Ir(111) (clean surface), Pt atom (in C9H15Pt; bonded to 8 C) of the adsorbed product of the step Pt(MeCp)Me3 → C9H15Pt* + H* (Pt(MeCp)Me3 dissociates at a C-H bond of the ring's methyl), coverage 0.98 per nm²
functional: RPBE ΔSCF on r2SCAN+rVV10 geometries
remark: not checked against measurements; the product may have lower forms; a charge-transfer final state, so the main line may lie higher; less sure for a transition metal in a compound
core-level Pt 4f7/2 binding-energy shift (relative to Pt bonded to 8 C in gaseous Pt(MeCp)Me3, after adding the adsorbate-free surface's work function): -0.28 eV